Computed values

Task: estimate the optB86b-vdW result for Zr5Te6 (P-3m1).
Answer: density of states within about 0.4 eV of the Fermi level 0.622 states/eV per atom

Task: estimate the hybrid DFT (HSE06) result for CaLa2Si2 (P4/mbm).
Answer: density of states within about 0.4 eV of the Fermi level 0.333 states/eV per atom

Q: What does DFT (r2SCAN) give for W substituting for Nb (3-fold site) in LiBa5Nb4O15 (R-3m) (1 in 4)?
A: The density of states within about 0.4 eV of the Fermi level is 0.166 states/eV per atom.

Q: What does r²SCAN+SOC give for Ti-site Hf (HfTi) in TiW7 (No. 229) (on 1 of 4 sublattice sites)?
A: The density of states within about 0.4 eV of the Fermi level is 0.414 states/eV per atom.

Task: estimate the hybrid DFT (HSE06) result for PtSSe2Y4 (No. 10).
Answer: density of states within about 0.4 eV of the Fermi level 0.454 states/eV per atom

Q: What does DFT (r2SCAN) give for a neutral In-site vacancy (VIn) (site 2 of 4) in Ag4EuIn8 (No. 12) (cell size N_atoms = 26)?
A: The density of states within about 0.4 eV of the Fermi level is 0.573 states/eV per atom, the spin polarisation near the Fermi level is 44.22 %, the net spin moment of the cell is 14.1 μB and the largest spin moment on one atom is 6.544 μB.

Q: What does DFT (PBEsol) give for Ti7VC4 (R3m)?
A: The density of states within about 0.4 eV of the Fermi level is 0.624 states/eV per atom.

Q: What does HISS give for Te-site Se (SeTe) (4-fold site) in Te3TiZr (No. 2) (on 1 of 18 sublattice sites)?
A: The density of states within about 0.4 eV of the Fermi level is 0.166 states/eV per atom.

Q: What does DFT (r2SCAN) give for Au2Pd3Sn2 (C2/m)?
A: The density of states within about 0.4 eV of the Fermi level is 0.339 states/eV per atom.

Task: estimate the DFT (PBEsol) result for a neutral Co interstitial (Co_i) in CoLaNi (No. 187) (cell size N_atoms = 24) (remark: doubtful: the average over energy may be far from the value at the Fermi level itself, and can even change the other way).
Answer: density of states within about 0.4 eV of the Fermi level 1.281 states/eV per atom

Q: What does DFT (r2SCAN) give for Zn substituting for In (site 1 of 5) in Cu11In9 (P2/m) (1 in 18)?
A: The density of states within about 0.4 eV of the Fermi level is 0.245 states/eV per atom.

Task: estimate the optB88-vdW result for Lu substituting for Ti in rock-salt TiN (Fm-3m) (1 in 16).
Answer: density of states within about 0.4 eV of the Fermi level 0.411 states/eV per atom

Q: What does DFT (PBEsol) give for a neutral Ac interstitial in AcIrCoO6 (P312) (27-atom cell) (remark: doubtful: the average over energy may be far from the value at the Fermi level itself, and can even change the other way)?
A: The density of states within about 0.4 eV of the Fermi level is 0.540 states/eV per atom.

Task: estimate the DFT-LDA result for SnSeTe (P21/m).
Answer: density of states within about 0.4 eV of the Fermi level 0.310 states/eV per atom

Q: What does DFT (PBEsol) give for Ir-site Li (LiIr) in CuAu-type IrNb (on 1 of 16 sublattice sites)?
A: The density of states within about 0.4 eV of the Fermi level is 0.782 states/eV per atom.

Q: What does hybrid DFT (HSE06) give for La2RuPt3P4 (P-4m2)?
A: The density of states within about 0.4 eV of the Fermi level is 0.305 states/eV per atom.